Simulation summary

## Cu(111) (clean surface), reaction RuO4 → RuO4* (between the inhibitors) at a full inhibitor layer of butylamine (bound by BuNH2 → C4H10N* + ½ H2; 6.1 per nm²), 1.48 nm² cell, gas at 10 Pa
transition-state theory on optB88-vdW//r2SCAN+rVV10 results
remark: not checked against measurements; from a constrained structure, not a true saddle; the adsorbed precursor is ionized, so this holds only at about one per cell; the top may be a constrained point on the way into the layer; with estimated vibrations
log10 of the rate constant from the adsorbed state in s⁻¹ at 250 °C: -4.8

## gas-phase ion-pair formation e⁻ + ZnCl2(OMe2) → ZnCl2⁻ + Me2O⁺ + e⁻
B2GP-PLYP-D3(BJ)//ωB97X-D3(BJ) results
remark: not checked against measurements
thermodynamic threshold (T = 0 K): 9.51 eV

## Pt [Fm-3m, cubic], free-standing 1.26 nm diameter [110] nanowire, 23 atoms per repeat
r2SCAN on rescaled PBEsol geometries results
remark: this method missed its lab check on elements' work functions
WF: 5.52 eV

## reaction C2H5F(g) → C2H5(g) + F(g), parent molecule: fluoroethane
ωB97M-V//ωB97X-D3(BJ) results
remark: not checked against measurements
D_0: 4.83 eV

## WO3/W(110)
detailed balance with unit sticking on RPBE//rev-vdW-DF2 results
remark: the same calculation in rev-vdW-DF2 missed its lab check on binding energies
log10(k_des/s⁻¹) at 200 °C: -33.4
log10(k_des/s⁻¹) at 300 °C: -24.6
log10(k_des/s⁻¹) at 400 °C: -18.4

## gaseous Ir(allyl)(CO)3, name: (allyl)tricarbonyliridium
binary-encounter-Bethe (BEB) theory on Hartree-Fock orbitals with an ωB97M-V threshold results
remark: not checked against measurements; Hartree-Fock's electronic state may differ from DFT's
Maxwellian electron-impact ionization rate coefficient at T_e = 2 eV: 5.9e-16 m³/s
Maxwellian electron-impact ionization rate coefficient at T_e = 3 eV: 4e-15 m³/s
Maxwellian electron-impact ionization rate coefficient at T_e = 5 eV: 2.4e-14 m³/s
Maxwellian electron-impact ionization rate coefficient at T_e = 10 eV: 1.3e-13 m³/s

## Hf(OEt)4 adsorbed on amorphous Si3N4 with 4.3 NH2 and 4.3 NH per nm², coverage 0.43 per nm², intact
r2SCAN+rVV10 results
remark: not checked against measurements; one small patch, and a learned potential made the glass; counts from the monomer, though the vapour can be largely dimers; the surface is metastable, as it has a lower form
adsorption energy E_ads (negative = exothermic): -2.23 eV

## m-ZrO2, O vacancy defect, charge +1, spin 1/2, on the O site with 3 Zr at a mean 2.09 Å, about C1 symmetry, nucleus: Zr with 6 O at 2.05 to 2.17 Å, 4.15 Å from the atom with the most spin
DD-PBE0 on HSE06 geometries results
remark: hardly checked against measurements for such a metal; much of the isotropic part may be the PAW potential's error; the isotropic part is numerically unsure by about 3 MHz; the orbital term is left out, and may be large; the isotropic part lacks core polarization
isotropic ⁹¹Zr HFCC: -51.7 MHz

## InGaZnO4 (amorphous, quench rate = 3 K/ps), In atom (bonded to 6 O; 3.70 Å from the defect) at an O vacancy (charge +2; the missing O was bonded to 2 Ga and 1 Zn; nearest metals Ga at 1.9 Å, Ga at 2.0 Å, Zn at 2.7 Å, Zn at 2.8 Å and Zn at 3.2 Å)
LAK on r2SCAN geometries results
remark: such values missed their lab check, which had only other elements; a learned potential made the glass
¹¹⁵In nuclear quadrupole coupling constant (C_Q): 177 MHz

## conversion of the ring species cyclo[C(CH2CH3)CH2CH2CH2CH2CH]* to cyclo[C(CH2CH3)CH2CH2CH2CHCH]* with release of H* onto Mo(321)
rev-vdW-DF2 results
C–H distance in the transition state, breaking bond: 1.53 angstrom
TS imaginary mode frequency with a frozen slab (absolute value): 953 1/cm
Q_ads^TS (Bader, net): -0.79 e
ZPE difference between transition state and initial state: -0.15 eV

## amorphous SiO2 with 4.1 OH/nm², reaction SiMe(NMe2)3 → SiC7H21N3(H)* (in which the surface's O-H bond parts, with what it took from the surface in brackets; SiMe(NMe2)3 = tris(dimethylamino)(methyl)silane), 1.45 nm² cell
ωB97M-V//r2SCAN+rVV10 results
remark: r2SCAN+rVV10 missed its lab check on barriers; one patch of a glass that a learned potential made; the reference surface relaxed to a lower form; the slab has a lower form
transition-state energy referenced to the reactants at infinite separation: -0.92 eV

## clean Si(001)-2×1, strained by −1.5% in its plane, reaction SiH2Cl2(g) → SiH2Cl* + Cl* (dissociative adsorption; the two halves go to the two atoms of one dimer) at whichever two nearby dimer atoms give the lowest path (bare Si and bare Si), 2.29 nm² cell
transition-state theory on rev-vdW-DF2//r2SCAN+rVV10 results
remark: r2SCAN+rVV10 missed its lab check on barriers
lg(k/s⁻¹), adsorbed state → TS, at 800 °C: 11.4
lg(k/s⁻¹), adsorbed state → TS, at 1000 °C: 11.5

## O vacancy in a TiN(111)/orthorhombic Hf0.5Zr0.5O2/TiN(111) stack with 5.6 extra O atoms per nm², 7.1 Å from the electrode's outer plane at interface 1, in the orthorhombic Hf0.5Zr0.5O2, at a site bonded to 2 Hf + 1 Zr, 6.3×10¹³ per cm²
DFT-HSE06 results
remark: one site in one model; another charge is nearly as low; includes a false magnetism of the electrode
defect charge state q at the Fermi level of the electrode: 0.00 e
electrons donated by the defect to the electrode (Bader): -0.01
separation of the closest Hf–Zr pair of neighbours across the vacancy: 3.21 angstrom

## m-HfO2, O interstitial adjacent to Hf-site Si, charge -2, on the O site with 3 Hf at 2.04 to 2.14 Å, atom: Si with 4 O at 1.63 to 1.69 Å, part of the defect
r2SCAN ΔSCF results
remark: such values missed their lab check; the frozen core may make Si's shifts 10 to 20% too large
Si 2p XPS chemical shift vs. Si on the Hf site (q = 0): -0.49 eV
initial-state term of ΔE_B(Si 2p) (reference: Si on the Hf site, defect charge 0): -0.54 eV
final-state component of the Si 2p CLS (vs. Si_Hf with q = 0): 0.05 eV

## amorphous oxide of In and Zn in the atomic ratio 1:1, O atom (bonded to 4 Zn at 1.88 to 1.99 Å), defect-free, quenched sample 3
LAK on r2SCAN geometries results
remark: such values missed their lab check; a learned potential made the glass
NQCC C_Q for ¹⁷O: 1.60 MHz

## reaction Al(CH3)(Cp)* → Al(CH3)* + (Cp)* on Al-terminated Al3Ti(110)
r2SCAN+rVV10//rev-vdW-DF2 results
remark: this method puts whole depositions too far uphill
surface reaction energy ΔE, each adsorbate in its own cell: -0.03 eV